DFT results

crystal; space group; case; method; density of states within about 0.4 eV of the Fermi level [states/eV per atom]
monoclinic In6N2P3Sb; Pm; neutral V_N defect (site 1 of 2), 24-site supercell; PBEsol; 0.174